{"formula": "inward diffusion of H at the Cu(100) surface", "case": "the most weakly bound atom of an adsorbed layer of 10.2 H atoms/nm² (6 per cell), with the others left on the surface, from its most stable site on the surface to that up to 2.15 Å deep", "xc": "rev-vdW-DF2", "remark": "not checked against measurements; metastable, as a structure with another adatom moved lies lower; a lower minimum on the outer side makes the barrier from there higher; rough, as the saddle is mainly a motion of other atoms; the saddle leads to a state with another adatom moved", "change in the energy barrier on including zero-point energy [eV]": -0.03, "frequency factor at 300 °C [s⁻¹]": 8.6e+12}